Simulation summary

alpha-Al2O3, C–Mg defect pair (C_{Al}–Mg_{Al}), charge +3, spin 3/2, about C1 symmetry, nucleus: O with 4 Al at 1.88 to 2.07 Å, 4.46 Å from the atom with the most spin / HSE06 (remark: the ground state is unsure) / net p spin on the atom (in its PAW sphere): 0.200 electrons